Computed values

* NiRh$_3$Ga$_2$ (No. 164): r2SCAN elastic constant (C11) 355 GPa, elastic constant (C12) 162 GPa, elastic constant (C13) 136 GPa, elastic constant (C33) 381 GPa, elastic constant (C44) 88.1 GPa, elastic constant (C14) -25.9 GPa
* GdCm(PO$_4$)$_2$ (No. 119): HSE06 computed least direct gap 7.27 eV
* MgNi2O4 (Cm): r2SCAN+U net magnetic moment 0.19 μB/atom
* L21 Cu$_2$ZrAl: r2SCAN volume 14.9 Å³/atom